Calculated properties

Cr<sub>3</sub>Ir<sub>5</sub> [Cmmm, No. 65] by DFT-r2SCAN => formation enthalpy -0.25 eV per atom